Computed values

Compound, Symmetry, System, Method, Remark, Isotropic principal value of the elastic dipole (positive if it expands the crystal) [eV]
rock-salt TiN, Fm-3m, Li on Ti's site, RPBE, not checked against measurements, -3.4